V_O containing one H in a-SnO2, sample size 12 (sites that can act as electron traps), Fermi level at EC
functional: r²SCAN
remark: a learned potential made the glass; not checked against measurements
share of sites whose stable charge is +1: 100 %

V_O containing one H in amorphous In_1Ga_1Sn_1O_x, sample size 6 (sites that can act as electron traps), Fermi level at EC
functional: DD-PBE0
remark: a learned potential made the glass; not checked against measurements
share of sites whose stable charge is +1: 100 %

a-In-Ti-O (In:Ti = 5:1) containing an H_i defect, sample size 18 (sites that can act as electron traps), Fermi level at EC
functional: r²SCAN
remark: a learned potential made the glass; not checked against measurements; single trapped electrons weren't searched, and may be lower in hybrids
share of sites whose stable charge is +1: 100 %

a-In-Sn-O (In:Sn = 9:1) containing an H_i defect, sample size 18 (sites that can act as electron traps), Fermi level at EC
functional: HISS
remark: a learned potential made the glass; not checked against measurements
share of sites whose stable charge is +1: 100 %